LaRuIrP2 (lanthanum ruthenium iridium phosphide) (space group I-4m2) by HSE06 → single-crystal elastic constant C33 154.8 GPa, single-crystal elastic constant C44 26.40 GPa, Poisson's ratio ν_H in the Hill approximation 0.307, longitudinal sound velocity v_l (polycrystalline) 4.889 km/s, transverse elastic wave velocity in the polycrystal 2.579 km/s, Debye temperature Θ_D from the average sound velocity 329.5 K